AlLuSi in Cmcm, No. 63; r2SCAN; mean atomic volume 18.3 Å^3/atom
Ag<sub>3</sub>Pt<sub>2</sub> in R-3m, No. 166; EAM (force field); mean atomic volume 15.6 Å^3/atom